According to r2SCAN on HSE06 geometries, the Ge–Sc complex (GeAl–ScAl) in aluminium nitride (charge 0, spin 1/2, about C1 symmetry, nucleus: Sc with 4 N at 2.05 to 2.10 Å, part of the defect, 2.86 Å from the atom with the most spin) (remark: not checked against measurements; this charge is never the stable one) has a scandium-45 quadrupole coupling constant (QCC) of -12.3 MHz.
At the DD-PBE0 on HSE06 geometries level, the F–Sc complex (FO–ScHf) in hafnium dioxide (space group Pca2$_{1}$, orthorhombic) (charge +1, spin 1/2, on the O site with 3 Hf at a mean 2.10 Å, about C1 symmetry, nucleus: Sc with 6 O at 2.08 to 2.27 Å and 1 F at 2.15 Å, part of the defect, 2.27 Å from the atom with the most spin) (remark: not checked against measurements; a lower, rearranged state exists; the electron may be partly the host's own) shows a scandium-45 quadrupole coupling constant (QCC) of 18.0 MHz.
At the r2SCAN on HSE06 geometries level, the La–Sc complex (LaZr–ScHf) in hafnium zirconate (space group Pc, monoclinic) (polar orthorhombic phase, Hf and Zr in alternate (001) planes, charge -1, spin 1/2, about C1 symmetry, nucleus: Sc with 7 O at 2.03 to 2.40 Å, part of the defect, 2.09 Å from the atom with the most spin) (remark: not checked against measurements; this charge is never the stable one; the sign means little, as η is near 1) shows a scandium-45 quadrupole coupling constant (QCC) of -6.46 MHz.
At the r2SCAN on HSE06 geometries level, Sc replacing Al (ScAl) in alpha-aluminium oxide (space group R-3c, rhombohedral) (charge -1, spin 1/2, about C1 symmetry, nucleus: Sc with 6 O at 2.04 to 2.19 Å, part of the defect and with the most spin) (remark: not checked against measurements) shows a scandium-45 quadrupole coupling constant (QCC) of 7.97 MHz.
According to DD-PBE0 on HSE06 geometries, the Sc–Sc complex (ScSi–ScSi) in 4H-carborundum (4H polytype, charge -1, spin 1/2, on the quasi-cubic site of Si and the quasi-cubic site of Si, about C1 symmetry, nucleus: Sc with 4 C at 2.09 to 2.14 Å, part of the defect, 2.09 Å from the atom with the most spin) (remark: not checked against measurements) has a scandium-45 quadrupole coupling constant (QCC) of -12.3 MHz.